Calculated properties

crystal  symmetry  system  observed  method  remark  result
Au2Pd6V  C2/m  -  -  MACE-MPA-0 (machine-learned potential)  -  isotropic shear modulus μ (Hill approximation) 52.78 GPa; E_Hill 142.0 GPa; Poisson's ratio from the Hill-averaged bulk and shear moduli 0.345; longitudinal wave speed c_L in a polycrystal 4.187 km s⁻¹; S-wave velocity of the polycrystalline material 2.038 km s⁻¹; θ_D from elastic constants 272.1 K
LiYbCu2P2  P-3m1  -  -  PET-OMat-S (machine-learned potential)  -  isotropic shear modulus μ (Hill approximation) 52.19 GPa; E_Hill 127.5 GPa; elastic stiffness constant C11 225.3 GPa; elastic stiffness constant C12 62.66 GPa; elastic stiffness constant C13 31.61 GPa; elastic stiffness constant C33 80.09 GPa
RbKNaAgF6  F-43m  -  -  SevenNet-0 (machine-learned potential)  -  isotropic shear modulus μ (Hill approximation) 14.39 GPa; E_Hill 37.35 GPa; elastic stiffness constant C11 55.19 GPa; elastic stiffness constant C12 18.54 GPa; elastic stiffness constant C44 12.24 GPa; Poisson's ratio from the Hill-averaged bulk and shear moduli 0.298
InGdSe2  R-3m  -  -  DFT-PBEsol  -  isotropic shear modulus μ (Hill approximation) 23.84 GPa; E_Hill 59.88 GPa; elastic stiffness constant C11 69.94 GPa; elastic stiffness constant C12 18.99 GPa; elastic stiffness constant C13 28.93 GPa; elastic stiffness constant C33 76.60 GPa
MgSb4O8  P-1  -  -  MACE-MPA-0 (machine-learned potential)  -  isotropic shear modulus μ (Hill approximation) 32.68 GPa; E_Hill 85.68 GPa; Poisson's ratio from the Hill-averaged bulk and shear moduli 0.311; longitudinal wave speed c_L in a polycrystal 4.673 km s⁻¹; S-wave velocity of the polycrystalline material 2.449 km s⁻¹; θ_D from elastic constants 330.8 K
calcium nitride  P6_3/mmc  -  -  DFT-PBEsol  -  isotropic shear modulus μ (Hill approximation) 31.28 GPa; E_Hill 81.94 GPa; elastic stiffness constant C11 115.2 GPa; elastic stiffness constant C12 71.86 GPa; elastic stiffness constant C13 43.16 GPa
face-centered cubic palladium  -  -  shear modulus = 44.1 GPa (polycrystal, 293 K), Young's modulus = 112 GPa, C11 = 227.1 GPa (cubic, single crystal), C12 = 177.1 GPa (single crystal, 293 K, ultrasonic), C44 = 72 GPa (cubic, single crystal, 298 K, adiabatic), Poisson's ratio = 0.394 (fcc)  GFN1-xTB (tight binding)  -  isotropic shear modulus μ (Hill approximation) 8.20 GPa; E_Hill 24.15 GPa; elastic stiffness constant C11 151.1 GPa; elastic stiffness constant C12 148.8 GPa; elastic stiffness constant C44 21.95 GPa; Poisson's ratio from the Hill-averaged bulk and shear moduli 0.473
Ni3Co3V2  Pmmm  -  -  PET-OMat-S (machine-learned potential)  -  isotropic shear modulus μ (Hill approximation) 116.0 GPa; E_Hill 294.9 GPa; Poisson's ratio from the Hill-averaged bulk and shear moduli 0.271; longitudinal wave speed c_L in a polycrystal 6.562 km s⁻¹; S-wave velocity of the polycrystalline material 3.676 km s⁻¹; θ_D from elastic constants 547.8 K
CaCu4P2  R-3m  -  -  PET-MAD-S 1.6 (machine-learned potential)  -  isotropic shear modulus μ (Hill approximation) 30.66 GPa; E_Hill 82.86 GPa; elastic stiffness constant C11 185.1 GPa; elastic stiffness constant C12 80.50 GPa; elastic stiffness constant C13 46.30 GPa; elastic stiffness constant C33 138.2 GPa
In2ZnNb3  P4/mmm  -  -  DFT-PBEsol  -  isotropic shear modulus μ (Hill approximation) 59.70 GPa; E_Hill 158.1 GPa; elastic stiffness constant C11 284.2 GPa; elastic stiffness constant C12 69.91 GPa; elastic stiffness constant C13 105.7 GPa; elastic stiffness constant C33 217.5 GPa
ordered La4PTe2Se0.5S0.5  C2/m  -  -  PET-OMat-S (machine-learned potential)  -  isotropic shear modulus μ (Hill approximation) 30.25 GPa; E_Hill 77.77 GPa; Poisson's ratio from the Hill-averaged bulk and shear moduli 0.286; longitudinal wave speed c_L in a polycrystal 4.064 km s⁻¹; S-wave velocity of the polycrystalline material 2.227 km s⁻¹; θ_D from elastic constants 236.5 K
Hg2TlKSb2  P-3m1  -  -  vdW-DF2  -  isotropic shear modulus μ (Hill approximation) 9.02 GPa; E_Hill 23.19 GPa; elastic stiffness constant C11 44.37 GPa; elastic stiffness constant C12 22.55 GPa; elastic stiffness constant C13 9.26 GPa; elastic stiffness constant C33 17.08 GPa
Cu3Pt2  I4/mmm  -  -  SevenNet-0 (machine-learned potential)  -  isotropic shear modulus μ (Hill approximation) 47.78 GPa; E_Hill 131.1 GPa; elastic stiffness constant C11 239.3 GPa; elastic stiffness constant C12 143.5 GPa; elastic stiffness constant C13 152.7 GPa; elastic stiffness constant C33 179.5 GPa
CoCu5  P4/mmm  -  -  MACE-MPA-0 (machine-learned potential)  -  isotropic shear modulus μ (Hill approximation) 52.09 GPa; E_Hill 138.8 GPa; elastic stiffness constant C11 238.5 GPa; elastic stiffness constant C12 60.84 GPa; elastic stiffness constant C13 115.6 GPa; elastic stiffness constant C33 180.5 GPa
ordered LiSn0.5Ge0.5Se2  Cm  -  -  SevenNet-0 (machine-learned potential)  doubtful: it relaxed to a cell whose proportions differ from the given one's by over 8%  isotropic shear modulus μ (Hill approximation) 7.22 GPa; E_Hill 18.77 GPa; Poisson's ratio from the Hill-averaged bulk and shear moduli 0.301; longitudinal wave speed c_L in a polycrystal 2.439 km s⁻¹; S-wave velocity of the polycrystalline material 1.302 km s⁻¹; θ_D from elastic constants 147.3 K
BiSn4As2  P1  -  -  PET-OMat-S (machine-learned potential)  -  isotropic shear modulus μ (Hill approximation) 8.13 GPa; E_Hill 22.34 GPa; Poisson's ratio from the Hill-averaged bulk and shear moduli 0.374; longitudinal wave speed c_L in a polycrystal 2.545 km s⁻¹; S-wave velocity of the polycrystalline material 1.142 km s⁻¹; θ_D from elastic constants 121.1 K
Co2YB2  Fddd  -  -  MACE-MPA-0 (machine-learned potential)  -  isotropic shear modulus μ (Hill approximation) 58.89 GPa; E_Hill 157.5 GPa; Poisson's ratio from the Hill-averaged bulk and shear moduli 0.338; longitudinal wave speed c_L in a polycrystal 6.183 km s⁻¹; S-wave velocity of the polycrystalline material 3.062 km s⁻¹; θ_D from elastic constants 446.0 K
Cs2TeAt6  I4/mmm  -  -  PET-MAD-S 1.6 (machine-learned potential)  -  isotropic shear modulus μ (Hill approximation) 3.61 GPa; E_Hill 9.17 GPa; Poisson's ratio from the Hill-averaged bulk and shear moduli 0.271; longitudinal wave speed c_L in a polycrystal 1.405 km s⁻¹; S-wave velocity of the polycrystalline material 0.788 km s⁻¹; θ_D from elastic constants 69.72 K
PdCs2F3Br  Amm2  -  -  SevenNet-0+D3(BJ) (machine-learned potential)  -  isotropic shear modulus μ (Hill approximation) 7.89 GPa; E_Hill 20.59 GPa; Poisson's ratio from the Hill-averaged bulk and shear moduli 0.305; longitudinal wave speed c_L in a polycrystal 2.496 km s⁻¹; S-wave velocity of the polycrystalline material 1.322 km s⁻¹; θ_D from elastic constants 147.1 K
Sc3SbTe2  C2/m  C2/m order  -  PET-OMat-S (machine-learned potential)  -  isotropic shear modulus μ (Hill approximation) 28.40 GPa; E_Hill 73.66 GPa; highest Γ-point phonon frequency of the simulation cell 209.1 cm-1; total-energy difference E − E(ordered Immm) -1.382 meV/atom; Poisson's ratio from the Hill-averaged bulk and shear moduli 0.297; longitudinal wave speed c_L in a polycrystal 4.223 km s⁻¹
Pt5RhMg6  Cmmm  -  -  PET-MAD-S 1.6 (machine-learned potential)  -  isotropic shear modulus μ (Hill approximation) 38.86 GPa; E_Hill 104.8 GPa; Poisson's ratio from the Hill-averaged bulk and shear moduli 0.348; longitudinal wave speed c_L in a polycrystal 3.880 km s⁻¹; S-wave velocity of the polycrystalline material 1.873 km s⁻¹; θ_D from elastic constants 252.5 K
ZrOI2  R3m  -  -  rev-vdW-DF2  -  isotropic shear modulus μ (Hill approximation) 20.83 GPa; E_Hill 54.22 GPa; elastic stiffness constant C11 150.9 GPa; elastic stiffness constant C12 72.94 GPa; elastic stiffness constant C13 9.91 GPa
PtRhCr4  F-43m  -  -  PET-OMat-S (machine-learned potential)  -  isotropic shear modulus μ (Hill approximation) 100.8 GPa; E_Hill 263.6 GPa; elastic stiffness constant C11 358.8 GPa; elastic stiffness constant C12 163.0 GPa; elastic stiffness constant C44 102.8 GPa; Poisson's ratio from the Hill-averaged bulk and shear moduli 0.307
Ga4Al2As3Bi3  P3m1  -  -  DFT-r2SCAN  -  isotropic shear modulus μ (Hill approximation) 32.83 GPa; E_Hill 82.01 GPa; elastic stiffness constant C11 103.3 GPa; elastic stiffness constant C12 31.91 GPa; elastic stiffness constant C13 25.99 GPa; elastic stiffness constant C33 116.2 GPa